First-principles data

Task: estimate the DFT-PBEsol result for ordered GaP₀.₈As₀.₂ (Cm).
Answer: harmonic average of the effective mass of holes over crystal directions 0.210 mₑ

Task: estimate the r2SCAN+rVV10 result for Sc₄InBAs₆ (P3m1) (remark: doubtful: the gap is so narrow that the bands may be inverted).
Answer: harmonic average of the effective mass of holes over crystal directions 0.352 mₑ

Q: What does DFT-r2SCAN give for GaNbO₄ (P4̄m2) (remark: doubtful)?
A: The harmonic average of the effective mass of holes over crystal directions is 1.095 mₑ.

Q: What does mBJ give for ordered Ge₀.₅Si₀.₅O₂ (Cc) (in the SnSiO₄ lattice) (remark: doubtful)?
A: The harmonic average of the effective mass of holes over crystal directions is 4.726 mₑ.

Task: estimate the LDA+SOC result for Ga₃P₂As (P3m1) ((0001)-plane biaxial strain: +1.6%).
Answer: harmonic average of the effective mass of holes over crystal directions 0.135 mₑ

Task: estimate the DFT-PBEsol result for Pb2Zn3S4Se (Imm2) (remark: doubtful: the gap is so narrow that the bands may be inverted).
Answer: harmonic average of the effective mass of holes over crystal directions 0.451 mₑ

Task: estimate the DFT-PBEsol result for YAlN₂ (C2/m) (remark: doubtful).
Answer: harmonic average of the effective mass of holes over crystal directions 0.954 mₑ

Task: estimate the mBJ result for α-AlF₃ (at p = 8 GPa) (remark: doubtful).
Answer: harmonic average of the effective mass of holes over crystal directions 5.057 mₑ

Q: What does DFT-PBE give for LaScO₃ (P3m1)?
A: The harmonic average of the effective mass of holes over crystal directions is 1.925 mₑ.

Task: estimate the DFT-PBEsol result for ordered SrHf₀.₅Ti₀.₅O₃ (Amm2) (-2.4% uniaxial deformation along [100]).
Answer: harmonic average of the effective mass of holes over crystal directions 1.289 mₑ, total energy per atom referenced to zero strain 6.687 meV atom⁻¹ and applied uniaxial stress (σ > 0 for tension) -6.681 GPa

Q: What does r2SCAN+rVV10 give for Sc2Ge2Te5 (P-3m1) (+1% biaxial strain in the (11-20) plane, other dimensions held) (remark: doubtful)?
A: The harmonic average of the effective mass of holes over crystal directions is 0.876 mₑ.

Q: What does GLLB-SC give for ordered W₀.₂₅Mo₀.₇₅S₀.₇₅Se₁.₂₅ (P3m1) ((0001)-plane biaxial strain: +0.8%)?
A: The harmonic average of the effective mass of holes over crystal directions is 0.962 mₑ.

Task: estimate the DFT-PBEsol result for ordered Cd₀.₅Zn₀.₅S (P3m1).
Answer: harmonic average of the effective mass of holes over crystal directions 0.464 mₑ

Q: What does DFT-PBEsol give for SnSiGe2O8 (P-1) (+1% biaxial strain in the (001) plane, other dimensions held)?
A: The harmonic average of the effective mass of holes over crystal directions is 1.494 mₑ, the total energy per atom referenced to zero strain is 2.879 meV atom⁻¹ and the half-trace of the in-plane stress tensor (compression negative) is 4.428 GPa.

Q: What does r2SCAN+rVV10 give for GeBi₃SbSe₇ (P3m1)?
A: The harmonic average of the effective mass of holes over crystal directions is 0.262 mₑ.

Task: estimate the rev-vdW-DF2 result for ordered Hf₀.₇₅Zr₀.₂₅S₁.₂₅Se₀.₇₅ (Cm).
Answer: harmonic average of the effective mass of holes over crystal directions 0.283 mₑ

Task: estimate the DFT-PBEsol result for ordered Mg₀.₅Zn₀.₅O (Cm) ((010)-plane biaxial strain: +0.5%) (remark: doubtful).
Answer: harmonic average of the effective mass of holes over crystal directions 0.887 mₑ

Task: estimate the DFT-PBEsol result for YGaN₂ (R3̄m).
Answer: harmonic average of the effective mass of holes over crystal directions 0.671 mₑ, arithmetic mean of the Voigt and Reuss shear moduli 45.08 GPa, isotropic Young's modulus in the Voigt–Reuss–Hill (VRH) scheme 125.1 GPa, elastic constant C11 319.3 GPa and elastic constant C12 146.0 GPa

Task: estimate the DFT-PBEsol result for Na₂Li₂OSe (R3̄m) (remark: doubtful).
Answer: harmonic average of the effective mass of holes over crystal directions 0.683 mₑ

Task: estimate the PBE+D3(BJ) result for In4Se3S (P3m1).
Answer: harmonic average of the effective mass of holes over crystal directions 0.146 mₑ, arithmetic mean of the Voigt and Reuss shear moduli 16.06 GPa, isotropic Young's modulus in the Voigt–Reuss–Hill (VRH) scheme 40.65 GPa, elastic constant C11 67.37 GPa and elastic constant C12 23.47 GPa

Task: estimate the DFT (LDA) result for YLaAl₂O₆ (P3̄m1).
Answer: harmonic average of the effective mass of holes over crystal directions 1.683 mₑ

Task: estimate the DFT-PBEsol result for SnSi2O6 (C2) (remark: doubtful).
Answer: harmonic average of the effective mass of holes over crystal directions 3.073 mₑ

Task: estimate the DFT-PBEsol result for α-Cs3Sb2Cl9 (P321).
Answer: harmonic average of the effective mass of holes over crystal directions 0.912 mₑ

Task: estimate the DFT-PBEsol result for ordered CdBiS₂I₀.₅Br₀.₅ (Cm).
Answer: harmonic average of the effective mass of holes over crystal directions 1.101 mₑ